| Compound | Symmetry | Case | Theory | Remark | Result |
|---|---|---|---|---|---|
| NiAgCuAl | Pmmm | +3% biaxial strain in the (001) plane | mBEEF | - | volume 13 Å³/atom |
| LiHg$_{2}$TlO$_{4}$ | I$\bar{4}$2m | - | SevenNet-0+D3(BJ) (machine-learned potential) | without LO-TO splitting | top optical phonon 450 cm-1 |
| InAl$_{2}$B$_{2}$As$_{5}$ | P1 | P1 ordering, 50% unlike pairs | r2SCAN | - | volume 20 Å³/atom |
| YRhH$_{6}$ | R$\bar{3}$m | - | rSCAN | - | calculated smallest direct gap 2.389 eV |